Computed values

[r²SCAN+U] CoP2O6 (cobalt metaphosphate) in C2/c, at 300 kelvin: median MFP of heat-carrying phonons = 12 nm, median τ_ph (heat carriers) = 4.6 ps
[r²SCAN] NbGaSr2O6 in I4/m, at 300 kelvin: median MFP of heat-carrying phonons = 2.1 nm, median v_g (heat carriers) = 2.8 km s⁻¹, median τ_ph (heat carriers) = 0.75 ps
[r²SCAN+U+rVV10] V(SO4)2 (vanadium(IV) sulfate) in C2/m, at 300 kelvin: median MFP of heat-carrying phonons = 8.5 nm, median τ_ph (heat carriers) = 2.4 ps
[r²SCAN] Sr2BN2Br in R-3m, at 300 kelvin: median MFP of heat-carrying phonons = 20 nm, median v_g (heat carriers) = 2.0 km s⁻¹, median τ_ph (heat carriers) = 9.7 ps
[r²SCAN+U] kieserite-type MnSeO4·H2O, at 300 kelvin: median MFP of heat-carrying phonons = 11 nm, median τ_ph (heat carriers) = 5.4 ps
[r²SCAN] KAlP4O12 in C2/m, at 300 K: median MFP of heat-carrying phonons = 4.5 nm, median τ_ph (heat carriers) = 2.1 ps
[r²SCAN] ordered Ba0.5Ca0.5CO3 in P21/m, at 300 kelvin: median MFP of heat-carrying phonons = 8.9 nm
[r²SCAN] garnet-type Ca3Ga2Ge3O12, at 600 kelvin: median MFP of heat-carrying phonons = 30 nm, median v_g (heat carriers) = 3.9 km s⁻¹, median τ_ph (heat carriers) = 7.7 ps
[r²SCAN+U] BaMo2O16P4 in P21/c, at 300 kelvin: median MFP of heat-carrying phonons = 3.9 nm, median τ_ph (heat carriers) = 2.2 ps
[r²SCAN+U] Sr2CoB2O6 in C2/m, at 300 kelvin: median MFP of heat-carrying phonons = 14 nm, median v_g (heat carriers) = 2.8 km s⁻¹, median τ_ph (heat carriers) = 4.2 ps
[r²SCAN+rVV10] SO3 in P21/c, at 300 K: median MFP of heat-carrying phonons = 5.0 nm, median τ_ph (heat carriers) = 1.8 ps
[r²SCAN] Zr(SeO3)2 (zirconium selenite) in P21/c, at 300 kelvin: median MFP of heat-carrying phonons = 3.8 nm, median τ_ph (heat carriers) = 2.7 ps
[r²SCAN] RbBO2 (rubidium metaborate) in R-3c, at 300 kelvin: median MFP of heat-carrying phonons = 8.4 nm, median v_g (heat carriers) = 1.7 km s⁻¹, median τ_ph (heat carriers) = 3.3 ps
[r²SCAN] LiAsO3 (lithium metaarsenate) in C2/c, at 300 kelvin: median MFP of heat-carrying phonons = 7.9 nm, median τ_ph (heat carriers) = 2.9 ps
[r²SCAN] Ga5Yb3O12 in Ia-3d, at 300 kelvin: median MFP of heat-carrying phonons = 190 nm, median v_g (heat carriers) = 3.2 km s⁻¹, median τ_ph (heat carriers) = 37 ps
[r²SCAN+U] RbFeS2O8 in P-3, at 300 kelvin: median MFP of heat-carrying phonons = 5.7 nm, median τ_ph (heat carriers) = 2.5 ps